Calculated properties

Crystal & Space group & System & Method & Remark & CBM depth below vacuum [eV] \\
\hline
TlSbF6 & C2/m & (100) surface, 15.3 Å film & LDA & - & 4.92 \\
RbSr2TaO5 & Immm & (010) surface, 12.5 Å film & HSE06 & - & 2.65 \\
Cs2AgAuCl2Br4 & I4/mmm & (100) surface, 7.5 Å film & PBEsol & - & 4.97 \\
orthorhombic CsRb2MgBr5 & Immm, #71 & (1 0 0) slab, film 5.2 angstroms in thickness & HISS & - & 1.34 \\
orthorhombic MgLaNO & Pca21, #29 & (1 0 0) slab, film 11.4 angstroms in thickness & HISS & - & 1.36 \\
trigonal SnPt2Se6 & P-31m, #162 & 2D sheet, 2 ML & HSE06+D3 & - & 4.24 \\
InGa3Se3S & - & neutral Se vacancy (next to 3 Ga) in a sheet, 48-atom simulation cell & HSE06 & doubtful & 4.27 \\
Sn4GeS5Se5 & - & 2D sheet & HSE06 & doubtful & 5.44 \\
trigonal GaB2P2Sb & P3m1, #156 & (11-20) slab, film 7.2 angstroms in thickness & HSEsol & - & 4.43 \\
Cs2BaSn2S4 & C2/m & (010) surface, 4.1 Å film & HSE06 & - & 2.32 \\
CsBH4 & - & thin film exposing the (001) face, thickness: approx. 14 Å, indexing: ordered cell & HSE06 & - & 0.67 \\
AsSe2 & C2 & sheet, 2 layers & LDA & doubtful & 3.98 \\
monoclinic MgZn2Te3 & Cc, #9 & (0 1 0) slab, film 6.6 angstroms in thickness & HSE06 & - & 3.14 \\
orthorhombic MgZn2Se2Te & Imm2, #44 & (1 0 0) slab, film 6.2 angstroms in thickness & HISS & - & 3.13 \\
monoclinic K2HgTe2 & C2/m, #12 & (0 1 0) slab, film 3.5 angstroms in thickness & HISS & - & 2.28 \\
monoclinic Ag2HgSiSe3Te & Cm, #8 & (0 1 0) slab, film 8.3 angstroms in thickness & r2SCAN & - & 4.18 \\
PbCd4Te5 & Imm2 & (100) surface, 4.6 Å film & vdW-DF3-opt2 & - & 3.70 \\
orthorhombic CuGa2AsSe2 & Cmc21, #36 & (0 1 0) slab, film 6.8 angstroms in thickness & r2SCAN & - & 3.98 \\
hexagonal SnZnSeTe & P63mc, #186 & 2D sheet, 2 ML & r2SCAN & doubtful & 5.58 \\
Y3PSb2 & I4/mmm & (100) surface, 4.2 Å film & HLE17 & - & 4.18 \\
trigonal CsPbTlBr6 & P312, #149 & (11-20) slab, film 11.3 angstroms in thickness & r2SCAN & - & 4.84 \\
orthorhombic IrAsTe & Pca21, #29 & (0 1 0) slab, film 12.3 angstroms in thickness & PBEsol & - & 4.52 \\
monoclinic SrV3O8 & C2/m, #12 & (1 1 0) slab, film 4.7 angstroms in thickness & HISS & - & 4.83 \\
CdBr2 & - & Zn substituting for Cd in a sheet, 1 in 12 & r2SCAN & - & 3.63 \\
CdZnSSe & Pmn21 & (110) surface, 14.0 Å film & PBEsol+D3 & - & 4.15 \\
cubic Ba2MgSeO6 & Fm-3m, #225 & (1 1 0) slab, film 11.2 angstroms in thickness & PBEsol & - & 4.66 \\
monoclinic ordered GaP0.6As0.4 & Cm, #8 & (0 1 0) slab, film 3.9 angstroms in thickness & PBEsol & - & 3.77 \\
tetragonal Mg3BN3 & P4/mmm, #123 & (1 1 0) slab, film 4.4 angstroms in thickness & optB88-vdW & - & 3.43 \\
cubic ThS2 & Fm-3m, #225 & (1 1 0) slab, film 11.7 angstroms in thickness & HSE12s & - & 2.75 \\
rhombohedral BaTiF6 & R-3m, #166 & (11-20) slab, film 3.7 angstroms in thickness & r2SCAN & - & 4.02 \\
W2S3Te & Cm & sheet, 1 layer & r2SCAN+D3(BJ) & doubtful & 4.31 \\
Bi2Sb2S3Te3 & - & neutral S vacancy (next to 1 Bi and 2 Sb) in a sheet, 20-atom simulation cell & HSE06 & - & 4.39 \\